Simulation summary

a free-standing (111) film of 5 cation layers cut from polar orthorhombic (Pca21) HfO2, polar axis c, with 1 × (O replaced by 2 Cl) on each face per 45 Å² cell / r²SCAN+rVV10 (remark: not checked against measurements) / E(parent bulk) − E(monoclinic P21/c bulk): 44.8 meV per cation / vacuum level (VL) offset of the +P face with respect to the −P face: -2.05 eV / ionization potential change ΔI compared with the bare slab (bulk valence band top to vacuum level, both faces averaged): 0.77 eV
wurtzite ZnO (P63mc), C on O's site, charge +1, spin 3/2, about C3v symmetry, nucleus: O with 4 Zn at 1.94 to 1.99 Å, 3.22 Å from the atom with the most spin, mean of 3 alike / DD-PBE0 on HSE06 geometries (remark: this charge is never the stable one) / ¹⁷O Fermi contact term: -4.07 MHz / A_dip(¹⁷O) (A∥ = A_iso + 2A_dip): -2.78 MHz / quadrupolar coupling constant χ of oxygen-17: -0.54 MHz / local spin population from Voronoi analysis: 0.044 electrons
*CH3CHCHCCH → *CH3CCHCCH + *H over Mo(321) / harmonic transition-state theory on optB88-vdW//rev-vdW-DF2 (remark: the same calculation in rev-vdW-DF2 missed its lab check on barriers) / base-10 logarithm of the forward reaction rate constant in s⁻¹ at 200 °C: 9.8 / base-10 logarithm of the forward reaction rate constant in s⁻¹ at 300 °C: 10.4 / base-10 logarithm of the forward reaction rate constant in s⁻¹ at 400 °C: 10.9 / log10 of the reverse rate constant in s⁻¹ at 300 °C, per site at unit coverages: 3.0 / log10 of the probability of reaction per surface impingement from the gas at 300 °C: 0.0
F_O in amorphous In-Ga-Zn-O (In:Ga:Zn = 1:3:2), q = +1, fluoride, d(F–Ga) = 1.82 Å, d(F–Zn) = 2.03 Å / r2SCAN (remark: a learned potential made the glass) / highest local vibrational mode frequency of the defect (harmonic, frozen host): 530 1/cm / net atomic charge of that F from Bader analysis: -0.77 e
a-ZrO2 on a-SiO2, model's 35 Si atoms bonded to four O in the amorphous SiO2 in a stack / PBEsol on HSE06 geometries (remark: atoms' shifts narrowly missed their lab check; one small model of the interface; the frozen core made Si's shifts 12% too large in test molecules) / mean Si 2p chemical shift (initial state) from the average binding energy in the bulk-like region of the amorphous SiO2: -0.03 eV / lowest initial-state Si 2p BE shift with respect to the average line position inside the a-SiO2: -0.56 eV / highest initial-state contribution to the silicon 2p binding-energy shift relative to the mean line inside the a-SiO2: 0.47 eV
BaRh2B2 (I4/mmm), at the r2SCAN equilibrium geometry / r²SCAN + Boltzmann transport with a constant relaxation time (remark: this method missed its lab check on Hall coefficients for a constant mean free path; the mean Hall coefficient's sign depends on the scattering that is assumed) / low-field ordinary Hall constant at 295 K for a field applied along the a direction (positive if hole-like): -8.88 ×10⁻¹⁰ m³/C / initial slope dρ_H/dB of the ordinary Hall resistivity at 295 K for B ∥ c (negative if electron-like): 15.0 ×10⁻¹⁰ m³/C / directional mean of the ordinary Hall coefficient for ωcτ ≪ 1 at 295 K (RH < 0 for electrons): -0.913 ×10⁻¹⁰ m³/C
gas-phase reaction SbH2(SH) → SbH2 + SH / r²SCAN-D4//PBE0-D3(BJ) (remark: not checked against measurements) / reaction enthalpy for bond cleavage at 298 K: 243.9 kJ mol⁻¹
InGaZnO4 (IGZO) (P2/m), Li_Zn–Zn_Ga center, cation-ordered cell, minimum-energy defect configuration for every charge state / DD-r²SCAN (remark: not checked against measurements) / acceptor level (0/-) above Ev: 0.92 eV / pressure derivative of the (0/-1) level position above the valence-band maximum: -24 meV/GPa / pressure coefficient of the energy separation from the (0/-1) level up to the CBM: 47 meV/GPa
ionizing electron–Al(SH)2 collision in the gas phase that yields the Al(SH) cation, a neutral SH fragment and 2 free electrons / PBE0-D3(BJ)//ωB97X-D3(BJ) (remark: not checked against measurements) / thermochemical reaction threshold ΔE(0 K): 10.86 eV
wurtzite GaN with Y on 33.3% of the cation sites, (0001) film at -1% biaxial strain, one quasi-random Ga32Y16N48 cell / r2SCAN (remark: not checked against measurements) / longitudinal bulk acoustic wave velocity along the c axis, open circuit: 6.58 km/s
6.25 cat.% Si-doped tetragonal ZrO2 (P42/nmc), dopants filling adjacent cation planes in turn normal to the polar-phase b axis, relaxed lattice, Zr30Si2O64 simulation cell / LDA (remark: not checked against measurements) / orientationally averaged ε∞: 5.47
the gas-phase reaction BiMe2(OH) → BiMe2 + OH / r²SCAN-D4//PBE0-D3(BJ) (remark: not checked against measurements) / reaction enthalpy for bond cleavage at 298 K: 299.7 kJ mol⁻¹